- Sc6As3SeS2 (C2/m, No. 12): r2SCAN meta-GGA states at the Fermi level per eV per atom of its element (Sc 3d) 0.66, states at the Fermi level per eV per atom of its element (As 4s) 0.003, states at the Fermi level per eV per atom of its element (As 4p) 0.067, states at the Fermi level per eV per atom of its element (Se 4p) 0.070, states at the Fermi level per eV per atom of its element (S 3p) 0.055
- Ce3ON2 (Immm, No. 71): r2SCAN meta-GGA states at the Fermi level per eV per atom of its element (Ce 5d) 0.27, states at the Fermi level per eV per atom of its element (Ce 4f) 0.61, states at the Fermi level per eV per atom of its element (O 2p) 0.014, states at the Fermi level per eV per atom of its element (N 2p) 0.024
- Heusler Fe2CrGa (Fm-3m): r2SCAN meta-GGA states at the Fermi level per eV per atom of its element (Fe 3d) 0.58, states at the Fermi level per eV per atom of its element (Cr 3d) 0.65, states at the Fermi level per eV per atom of its element (Ga 4s) 0.027, states at the Fermi level per eV per atom of its element (Ga 4p) 0.16
- Zr12ZnIn3 (P4/mmm, No. 123): r2SCAN meta-GGA states at the Fermi level per eV per atom of its element (Zr 4d) 0.98, states at the Fermi level per eV per atom of its element (Zn 3d) 0.018, states at the Fermi level per eV per atom of its element (In 5s) 0.015, states at the Fermi level per eV per atom of its element (In 5p) 0.18
- HgPtBr5 (C2/c, No. 15): r2SCAN+rVV10 states at the Fermi level per eV per atom of its element (Hg 5d) 0.001, states at the Fermi level per eV per atom of its element (Pt 5d) 0.18, states at the Fermi level per eV per atom of its element (Br 4p) 0.047
- Y8GeP3Se4 (R-3m): r2SCAN meta-GGA states at the Fermi level per eV per atom of its element (Y 4d) 0.51, states at the Fermi level per eV per atom of its element (Ge 4s) 0.002, states at the Fermi level per eV per atom of its element (Ge 4p) 0.11, states at the Fermi level per eV per atom of its element (P 3p) 0.064, states at the Fermi level per eV per atom of its element (Se 4p) 0.071
- Zr3SiC2 (P6_3/mmc, No. 194): r2SCAN meta-GGA states at the Fermi level per eV per atom of its element (Zr 4d) 0.42, states at the Fermi level per eV per atom of its element (Si 3p) 0.21, states at the Fermi level per eV per atom of its element (C 2p) 0.068
- SmNiSb2 (P4/nmm, No. 129): r2SCAN meta-GGA states at the Fermi level per eV per atom of its element (Sm 5d) 0.56, states at the Fermi level per eV per atom of its element (Ni 3d) 0.82, states at the Fermi level per eV per atom of its element (Sb 5s) 0.030, states at the Fermi level per eV per atom of its element (Sb 5p) 0.37